bulk layered hexagonal (P63/mmc) GaN / r²SCAN+rVV10 (remark: not checked against measurements) / volume per cation 22.32 Å³ / E_rel (ref. bulk WZ, P63mc) 491.3 meV per cation
Si (silicon), complex of substitutional tellurium and substitutional sulfur (Te_Si–S_Si), charge +1, spin 1/2, about Cs symmetry, nucleus: S with 3 Si at 2.29 to 2.31 Å, part of the defect, 2.31 Å from the atom with the most spin / PBEsol on HSE06 geometries (remark: probably depends on the cell's size; sensitive to the k-mesh) / ³³S NQCC 27.8 MHz / Voronoi spin population of the atom 0.029 electrons
NH₃-promoted aqueous-phase hydrolysis of the Si-N linkage in the Si(CH₃)(NH₂)₂-NHSiH₃ cluster representing SiCN, 3 further explicit waters, etchant at 1 mol/L, associative path / r²SCAN-D4/SMD//B3LYP-D4 (remark: this method missed its lab check; ωB97M-V's Si-N barriers are far below those from measured etch rates) / Gibbs energy of activation at 25 °C taken as the largest increase from the reactants or any preceding minimum 64.3 kJ mol⁻¹ / common logarithm of the transition-state theory (TST) rate per bond per second in 1 molar etchant at 25 °C 1.5
CpMo(CO)2(allyl)(g) + Al(CH₃)₂Cl(g) → CpMoCl(CO)2(g) + Al(CH₂CHCH₂)(CH₃)₂(g) / ωB97M-V//ωB97X-D3(BJ) (remark: not checked against measurements) / ΔH_rxn at 298 K 171.7 kJ mol⁻¹ / ΔG_rxn (100 °C, 1 bar) 161.6 kJ mol⁻¹ / ΔG_rxn (200 °C, 1 bar) 158.7 kJ mol⁻¹ / ΔG_rxn (300 °C, 1 bar) 155.8 kJ mol⁻¹ / ΔG_rxn (400 °C, 1 bar) 152.7 kJ mol⁻¹
zircon-type ZrSiO₄, cadmium on the silicon site (Cd_Si), with the pure elements as reservoirs / DFT-HSE06 (remark: not checked against measurements) / formation energy (EF = Eg/2) 9.02 eV / lowest-formation-energy charge state at midgap -2 e / formation energy at the VBM for charge state +2 8.71 eV / formation energy at the VBM for charge state +1 9.55 eV / formation energy at the VBM for charge state -2 15.48 eV
gallium zinc oxide (amorphous, 5 Ga per 1 Zn), Ga atom (bonded to 4 O; to 5 O without the defect; 3.11 Å from the defect) at an O vacancy with one H 2.8 Å away (charge -1; as H on metal; the missing O was bonded to 3 Ga; the metals nearest to the vacant site are Ga at 1.5 Å, Ga at 1.6 Å, Ga at 2.3 Å, Ga at 2.9 Å and Ga at 3.1 Å) / DFT-r2SCAN (remark: not checked against measurements; a learned potential made the glass; metals trap two of the electrons; without the cell's charged background, about 0.2 eV higher per unit of positive charge; with the core hole its sign may differ) / initial-state contribution to the Ga 1s binding energy shift from the average over Ga atoms in the defect-free film -0.06 eV / initial-state chemical shift of the Ga 1s XPS binding energy from the same atom's defect-free value -0.12 eV
the reaction SiFCH3* → SiCH3* + F* on Si-terminated C49-TiSi2(021) (axes a < c < b) / harmonic transition-state theory on rev-vdW-DF2 (remark: this method missed its lab check on barriers) / log10(k1/s⁻¹), forward step, T = 200 °C 6.6 / log10(k1/s⁻¹), forward step, T = 300 °C 7.6 / log10(k1/s⁻¹), forward step, T = 400 °C 8.4 / base-10 logarithm of the per-site reverse rate constant in s⁻¹ at 300 °C and unit coverages 5.7
otherwise H-covered 3C-SiC(001)-2×1, reaction CH3Cl(g) → CH3* + Cl* (dissociative adsorption) at the two atoms of one dimer (bare Si and bare Si), 1.52 nm² cell / r²SCAN+rVV10 (remark: this method missed its lab check on barriers) / forward reaction barrier from the adsorbed state 0.44 eV / apparent barrier referenced to separated reactants -0.29 eV / reverse barrier 4.35 eV
amorphous SiO₂ slab bearing 4.1 OH per square nanometer of surface, band of the Si-O stretch of O bonded to Hf and Si (mixed with the symmetric Hf-O stretch of O bonded to Hf and Si; the higher in wavenumber of 2 such; one mode per cell) at the reacting site after the step O-H* + O-HfI3* → (O)2HfI2* + HI (earlier: HfI4 binds at O-H and loses I as HI), 1.5 nm² cell / r²SCAN+rVV10 (remark: one small patch, and a learned potential made the glass; the product may have lower forms) / mean bond length ⟨r⟩ of the stretching bonds 1.619 Å / interatomic force constant along the bond axis, from the Cartesian Hessian 23.7 eV/Å² / assigned motion's contribution to the vibrational band 51 %
SiH₂I* → SiH₂* + I* on Si-terminated HfSi(210) (b < c < a) / RPBE//rev-vdW-DF2 (remark: not checked against measurements) / reaction energy with each species adsorbed separately -0.30 eV
ZnO (zinc oxide), complex of nitrogen on the oxygen site and indium on the zinc site (N_O–In_Zn), charge +1, spin 1/2, about C1 symmetry, nucleus: O with 4 Zn at 1.97 to 1.99 Å, 3.14 Å from the atom with the most spin / r²SCAN on HSE06 geometries (remark: in a test radical the isotropic part was over 25% off the all-electron value) / isotropic ¹⁷O hyperfine constant A_iso -8.99 MHz / uniaxial hyperfine constant b of the oxygen-17 nucleus (A∥ = a + 2b) -7.26 MHz
pre-reaction complex of the gas-phase ligand exchange TaH₃I₂ + AlH₃ → TaH₄I + AlH₂I, singlet / PBE0-D3(BJ)//ωB97X-D3(BJ) (remark: not checked against measurements) / enthalpy relative to the separated reactants at 298 K -198.1 kJ mol⁻¹
BN (F-43m), recoiling N atom, bonded to 4 B, 184-atom cell at 0 K, kicked along [0.17 -1 0.01], 48° from pointing at a bonded neighbour, on a line that passes 0.6 Å from the N atom 3.6 Å ahead, one trajectory after a recoil of 29.7 eV / r²SCAN molecular dynamics / kinetic energy of the primary knock-on atom at 2.78 fs 24.51 eV / kinetic energy of the primary knock-on atom at 3.92 fs 20.80 eV / kinetic energy of the primary knock-on atom at 5.13 fs 17.15 eV / kinetic energy of the primary knock-on atom at 7.86 fs 11.04 eV / kinetic energy of the primary knock-on atom at 12.18 fs 5.68 eV / kinetic energy of the primary knock-on atom at 18.11 fs 1.59 eV
individual titanium atom adsorbed on the (111) surface of iridium under an equibiaxial compressive strain of 3% / DFT-PBEsol (remark: the same calculation in r2SCAN+rVV10 missed its lab check on metal adatoms) / adsorption energy referenced to the isolated gas-phase atom (negative if bound) -6.881 eV
Ge (germanium), complex of substitutional carbon and substitutional bismuth (C_Ge–Bi_Ge), in its lowest form at each charge / DFT-r2SCAN / relaxation volume for q = +1, EF at the VBM -7.8 Å³ / relaxation volume for q = +1, EF at the CBM -0.4 Å³ / strain derivative of the defect formation energy, dE_f/dε, for biaxial tension in the (001) plane, q = +1, EF at the VBM 46 meV/% / rate of change of the formation energy with uniaxial-stress tensile strain along [110], q = +1, Fermi energy at the valence band edge, lowest value over orientations 15 meV/% / maximum strain derivative of the defect formation energy over orientations, uniaxial tension along [110], charge state +1, Fermi level at the VBM 30 meV/%
Mo3Si (Pm-3n), Ar trapped at a vacancy of Si, Ar next to 12 Mo, including the vacancy's formation, Ar taken from Ar gas, removed Si referred to the pure element / DFT-r2SCAN (remark: not checked against measurements) / dissolution energy neglecting zero-point vibrations 10.83 eV / solution energy E_sol including zero-point energy 10.85 eV
monoclinic hafnium oxide (P2₁/c), complex of the hydrogen interstitial and indium on the hafnium site (Hᵢ–In_Hf), net spin 0 μB at charge 0 and 1 μB at charge -1 / DD-r²SCAN + one-dimensional multiphonon theory with HSE06 coupling (remark: one charge is never the lowest (negative U); from an extrapolated curve; such values missed their lab check badly, and real capture can be far faster) / direct multiphonon-emission cross section for conduction-band electron capture at 300 K, q = 0 5.7e-15 cm²
bixbyite In2O3 (Ia-3), F on O's site next to a vacancy of In, on the In site with 6 O neighbours at a mean 2.19 Å, net spin 2 μB at charge +2 and 1 μB at charge +1 / HISS (remark: the same atoms are lower as another defect; such values missed their lab check) / Eem for electron capture at q = +2 (vertical, if radiative) 1.16 eV
cubic Y2O3 (Ia-3), Bi on Y's site, in its lowest form at each charge / DFT-HSE06 (remark: not checked against measurements) / relaxation volume of the defect with charge 0 5.1 Å³ / slope of the defect formation energy versus biaxial strain in the (001) plane (tensile positive) for charge state 0 -48 meV/% / minimum ∂E_form/∂ε over orientations, uniaxial tension along [110] with lateral relaxation, charge state 0 -22 meV/% / rate of change of the formation energy with uniaxial-stress tensile strain along [110], q = 0, highest value over orientations -17 meV/%
a shorted capacitor of polar (Pca21) ZrO2 (001) between Ti-ended TiN(111) electrodes, 8 cation planes thick, rock-salt TiN strained to fit the film, abrupt single-domain model, polarization counted from cubic fluorite, with 1/2 O added for each outermost cation at its top interface, polarized away from the top interface / spin-polarized r²SCAN+rVV10 on geometries relaxed without spin (remark: not checked against measurements; includes any change in the interface's reconstruction) / uncorrected change in energy on oxygen uptake by the stoichiometric interface, with O₂ at 0 K as reference -5.69 eV per O added
thermal ALD of ZrAl3 on Al-terminated D023-ZrAl3(110) from ZrCpCl3, then AlCl3, then H2, doses: 10 Pa for 2 s then 100 Pa for 10 s then 100 Pa for 10 s, with 5 s purges / a mean-field microkinetic model on r²SCAN+rVV10//rev-vdW-DF2 (worse than guessing on published processes) (remark: this model missed its lab check; the model has no sink for the precursor's carbon, so any that stays limits growth; no growth of ZrAl3; that may be false, as this functional puts deposition too far uphill) / net Al atom uptake per ALD cycle at 100 °C 0.00 atoms/nm² / net Zr atom uptake per ALD cycle at 100 °C 0.00 atoms/nm²
an O vacancy near the interface of SiO2 on Si0.75Ge0.25(110) strained to Si, 0.3 Å into the amorphous SiO2 from interface 1, at a site bonded to 2 Si / DFT-HSE06 (remark: one site in one model) / net spin polarization N↑ − N↓ in charge state 0 0.00 μ_B / d_min(Si–Si) across the vacancy, q = 0 2.43 Å
one Cs atom on free-standing monolayer 1H-MoTe2 with one Mo vacancy / RPBE on r²SCAN+rVV10 geometries (remark: not checked against measurements; assumes that the spin changes freely) / cross-layer diffusion barrier starting at the landing site 4.40 eV
pre-reaction complex of the gas-phase ligand exchange Ta(CH₃)₂Cl₃ + Al(CH₃)₃ → Ta(CH₃)₃Cl₂ + Al(CH₃)₂Cl, singlet / ωB97M-V//ωB97X-D3(BJ) (remark: not checked against measurements) / enthalpy relative to the separated reactants at 298 K -30.9 kJ mol⁻¹
In-Ga-Zn oxide (amorphous, 3:2:1 metal atomic ratio), In atom (bonded to 6 O at 2.13 to 2.28 Å), defect-free, quenched sample 3 / LAK on r²SCAN geometries (remark: such values missed their lab check, which had only other elements; a learned potential made the glass) / nuclear quadrupole interaction constant C_Q(¹¹⁵In) -105 MHz
ordered In₀.₂₅Al₀.₇₅As (P-43m), iridium on the aluminum site (Ir_Al), an ordered alloy / r²SCAN with HSE06 band edges (remark: spin-orbit coupling matters here, and is left out; less sure for a partly filled d or f shell) / (+/0) thermodynamic transition level above the valence band edge 0.77 eV / (+/0) thermodynamic transition level below the conduction band edge 1.38 eV / (0/-) thermodynamic transition level above the valence band edge 1.49 eV / (0/-) thermodynamic transition level below the conduction band edge 0.67 eV / (-/2-) thermodynamic transition level above the valence band edge 1.81 eV / (-/2-) thermodynamic transition level below the conduction band edge 0.34 eV
OH adsorbed on Mo(321) precovered with 1.2 C6H6 per nm², 1.67 nm² cell / RPBE//rev-vdW-DF2 (remark: the same calculation in rev-vdW-DF2 missed its lab check on clean surfaces; the clean surface's cell may differ in width) / adsorption energy difference from the bare surface (positive if weaker) 0.15 eV
the reaction Si3H8* → SiH3SiHSiH3* + H* on Si-terminated TaSi2(10-12) precovered with 3.9 N(CH3)2 per nm², 1.53 nm² cell / harmonic transition-state theory on optB88-vdW//rev-vdW-DF2 (remark: the same calculation in rev-vdW-DF2 missed its lab check on clean surfaces' barriers; the surface itself rearranges; the layer rearranges into a higher form than its reference, and a lower one may exist; an adsorbed state may be short-lived; the saddle has no imaginary mode on a rigid slab; the saddle is mainly another motion than the bond's breaking) / base-10 logarithm of the per-site reverse rate constant in s⁻¹ at 300 °C and unit coverages -0.4
dangling bond on Si bonded to two O and one Ge, near the interface between SiO₂ and the underlying Ge(001), 1.1 Å into the amorphous SiO2 from interface 2, total charge 0, reaction: Si• + HF → Si-F + H / r²SCAN+rVV10 (remark: one path at one site in one model; not checked against measurements) / reaction energy ΔEr with non-interacting reactants and non-interacting products -0.63 eV
gas-phase formation of MoOClF₃ and BCl₂F from MoOF₄ and BCl₃ via ligand exchange / ωB97X-D3(BJ) / ΔSTS (298 K, 1 bar, singlet, step 1 of 2, vs. separated reactants) -166.6 J/(mol K) / ΔZPE‡ relative to separated reactants (singlet path, step 1 of 2) 1.3 kJ mol⁻¹
NiCl2(10-14) with one added NiCl2 unit, reaction Ni* + 2 Cl* + 2 HBr(g) → NiBr2(g) + 2 HCl(g) at the added Ni atom (originally bonded to 4 Cl), 1.44 nm² cell / r²SCAN+rVV10 (remark: this method missed its lab check on which materials etch) / ΔE_overall per atom removed 1.16 eV
reaction Ru(tmm)(CO)3* → Ru(tmm)(CO)2* + CO* on Ru(10-15) precovered with 8.9 NH per nm², 1.69 nm² cell, tmm: trimethylenemethane / harmonic transition-state theory on rev-vdW-DF2 (remark: this method missed its lab check on clean surfaces' barriers; may be too fast, as any rise to the separated fragments isn't counted) / log10(k1/s⁻¹), forward step, T = 200 °C 11.4 / log10(k1/s⁻¹), forward step, T = 300 °C 11.7 / log10(k1/s⁻¹), forward step, T = 400 °C 11.8 / log10(reaction probability per collision from the gas) at 300 °C, site blocking by the layer ignored 0.0